Formula, Space group, System, Theory, Remark, Specific surface energy [J/m²]
PtIrBa6(11-20) surface, R-3, 11.4 Å thick film, MACE-MPA-0 (machine-learned potential), -, 0.3
In2Se, Cmcm, "(001) surface, 6.0 Å film", r²SCAN, -, 0.3
LaCuNiGe2, P4/nmm, "(100) surface, 6.3 Å film", vdW-DF2, doubtful: it includes the strain energy of another functional's geometry, 0.9
TiTe4(110) surface, P4/mcc, 18.2 Å thick film, GGA-PBEsol, -, 0.3
ZnY6Se5(010) surface, C2/m, 6.1 Å thick film, r²SCAN+SOC, doubtful: it includes the strain energy of another functional's geometry, 1.0
CrTaB4(11-20) surface, P6/mmm, 7.6 Å thick film, r²SCAN, doubtful: it includes the strain energy of another functional's geometry, 3.0
Nb3Rh7, C2/m, "(100) surface, 20.6 Å film", LDA, doubtful: it includes the strain energy of another functional's geometry, 2.7
IrCaB(100) surface, C2/m, 10.4 Å thick film, HSE, doubtful: it includes the strain energy of another functional's geometry, 1.9
SnAg3(0001) surface, P63/mmc, 9.5 Å thick film, r²SCAN+rVV10, doubtful: it includes the strain energy of another functional's geometry, 0.9
Sc6SiSe3S2(010) surface, C2/m, 16.8 Å thick film, r²SCAN+SOC, doubtful: it includes the strain energy of another functional's geometry, 1.0
manganese tetraboride (MnB4), Pnnm, "(010) facet, 13.3 Å thick film", HSE, doubtful: it includes the strain energy of another functional's geometry, 4.1
Nb2TaC3(100) surface, P4/nmm, 9.4 Å thick film, r²SCAN, -, 3.2